Simulation summary

According to DFT-LDA, Ge2SeSnTe2 [P3m1, #156] has a hole mass (harmonic mean over directions) of 0.105 m_e, a shear modulus (Hill average) of 31.53 GPa, a Young's modulus (Hill average) of 76.58 GPa, an elastic constant C11 of 104.2 GPa and an elastic constant C12 of 22.95 GPa. According to r2SCAN meta-GGA, BeMg3S4 [Cm, #8] has a hole mass (harmonic mean over directions) of 0.727 m_e and a highest zone-centre vibration of the computed cell of 524.8 cm⁻¹. According to PBEsol+D3(BJ), MgSeTeZn [R3m, #160] has a hole mass (harmonic mean over directions) of 0.254 m_e. According to MVS, CdMgSSe4TeZn4 [P1, #1] has a hole mass (harmonic mean over directions) of 0.469 m_e. According to MN15-L, AlGaIn2Te4 [C2, #5] has a hole mass (harmonic mean over directions) of 0.619 m_e. According to DFT (PBEsol), Sr2ScIn3O8 [Cm] (remark: doubtful) has a hole mass (harmonic mean over directions) of 4.929 m_e. At the r2SCAN meta-GGA level, Ba3Se2Te [P-3m1] shows a hole mass (harmonic mean over directions) of 0.580 m_e. According to DFT (PBEsol), InMo2O8Tl [P-3m1, #164] has a hole mass (harmonic mean over directions) of 1.885 m_e, a shear modulus (Hill average) of 14.94 GPa, a Young's modulus (Hill average) of 39.43 GPa, an elastic constant C11 of 82.61 GPa and an elastic constant C12 of 41.75 GPa. According to r2SCAN+SOC, CuPbS7Y3 [P63, #173] has a hole mass (harmonic mean over directions) of 0.956 m_e. According to r2SCAN+D3(BJ)-ATM, Cd2Mg2STe3 [Cm, #8] has a hole mass (harmonic mean over directions) of 0.381 m_e. According to rVV10, Cl4SeW [P-1, #2] (remark: doubtful) has a hole mass (harmonic mean over directions) of 1.940 m_e. According to r2SCAN meta-GGA, MgPb2Se3 [P-3m1, #164] (under biaxial strain of -2.4% in the (0001) plane) has a hole mass (harmonic mean over directions) of 0.206 m_e, an energy relative to the unstrained cell of 8.717 meV/atom and a mean in-plane stress, positive in tension of -2.228 GPa. According to optB88-vdW, Al3BN2P2 [Cm, #8] has a hole mass (harmonic mean over directions) of 0.408 m_e. At the DFT-LDA level, HfS4Se6Sn4 [P3m1, #156] shows a hole mass (harmonic mean over directions) of 0.601 m_e. At the WC level, Sr2AgP [R-3m] (remark: doubtful) shows a hole mass (harmonic mean over directions) of 0.709 m_e. At the DFT-LDA level, LaYV2O8 [I-4m2] (remark: doubtful) shows a hole mass (harmonic mean over directions) of 1.434 m_e. According to TASK, Hg3Zn4Te7 [I-4m2] has a hole mass (harmonic mean over directions) of 0.177 m_e. At the optB88-vdW level, K3NbO4 [I4/mmm] (remark: doubtful) shows a hole mass (harmonic mean over directions) of 0.635 m_e. According to r2SCAN+D3(BJ)-ATM, F6INa [R-3, #148] has a hole mass (harmonic mean over directions) of 2.721 m_e. According to HSE06 hybrid DFT, KNaRbSb [F-43m, #216] (remark: doubtful) has a hole mass (harmonic mean over directions) of 2.043 m_e. According to rVV10, Bi5InS2Se2Te5 [Cm, #8] has a hole mass (harmonic mean over directions) of 0.202 m_e and an energy of mixing from Bi6S2Se2Te5 and In6S2Se2Te5 in the C2/m structure of 4.312 meV/atom. At the r2SCAN+SOC level, AlAsGa6Sb6 [Imm2, #44] shows a hole mass (harmonic mean over directions) of 0.062 m_e. At the r2SCAN meta-GGA level, BaCaHgF6 [Imm2] (remark: doubtful) shows a hole mass (harmonic mean over directions) of 7.886 m_e. According to HSE06 hybrid DFT, Al4HfTiO10 [Amm2] has a hole mass (harmonic mean over directions) of 0.991 m_e, a shear modulus (Hill average) of 92.02 GPa, a Young's modulus (Hill average) of 237.7 GPa, a highest zone-centre vibration of the computed cell of 884.8 cm⁻¹, a Poisson's ratio (Hill average) of 0.292 and a longitudinal speed of sound in a polycrystal of 8.029 km/s. According to GFN1-xTB (tight binding), B2NP [R3m, #160] has a hole mass (harmonic mean over directions) of 0.321 m_e, a shear modulus (Hill average) of 170.8 GPa, a Young's modulus (Hill average) of 404.6 GPa, an elastic constant C11 of 412.3 GPa and an elastic constant C12 of 83.89 GPa. At the r2SCAN+rVV10 level, Pb2S3SeZn2 [Pm, #6] shows a hole mass (harmonic mean over directions) of 0.733 m_e. At the BEEF-vdW level, PbSe2Sn2Te [P3m1, #156] (remark: doubtful: the gap is so narrow that the bands may be inverted) shows a hole mass (harmonic mean over directions) of 0.093 m_e. According to r2SCAN meta-GGA, Cd6Se5Te [Cm, #8] has a hole mass (harmonic mean over directions) of 0.281 m_e, a highest zone-centre vibration of the computed cell of 190.3 cm⁻¹ and an energy of mixing from CdSe and CdTe in the R3m structure of 9.458 meV/atom. At the TASK level, K2NaI3 [Immm] shows a hole mass (harmonic mean over directions) of 1.550 m_e. At the HLE17 level, AsSYZn [R-3m, #166] shows a hole mass (harmonic mean over directions) of 0.414 m_e. According to DFT-LDA, Br7Ca2ISr2 [Cm, #8] has a hole mass (harmonic mean over directions) of 0.807 m_e. At the TASK level, HgMgO2 [R-3m, #166] shows a hole mass (harmonic mean over directions) of 1.420 m_e.